formula & case & theory & remark & lattice thermal conductivity at 300 K for a defect concentration of 1 × 10²¹ cm⁻³ [W/m-K] \\
\hline
4H-SiC & Ti_C defect, 4H, hexagonal C site, q=+1, 1 unpaired e⁻, Ti in a vacancy–interstitial-like position, free-carrier scattering neglected, orientation average & HSE06 (partly with r2SCAN force constants) + T-matrix and Boltzmann transport & the same calculation in r2SCAN missed its lab check on dopants that give free carriers; the defect's scattering is probably a little low; leaves out scattering by the defect's spin or reorientation; rough, as it's largely extrapolated to long waves; from a small supercell, whose images affect the defect strongly & 68.1 \\